Simulation summary

Within MACE-MPA-0 (machine-learned potential), CoNi<sub>3</sub> [P6<sub>3</sub>/mmc, #194] is found to have a volume of 10.9 Å³ per atom.
Within PBEsol, SnGeSi<sub>8</sub>C<sub>10</sub> [Pm, #6] is found to have a volume of 11.1 Å³ per atom.
Within MACE-MPA-0+D3(BJ) (machine-learned potential), BaPbSr<sub>2</sub>Ti<sub>4</sub>O<sub>12</sub> [P4/mmm, #123] is found to have a volume of 12.3 Å³ per atom.
In<sub>2</sub>Ga<sub>2</sub>SbP<sub>3</sub> [Cmm2, #35] was studied in r2SCAN, where its volume equals 25.0 Å³ per atom.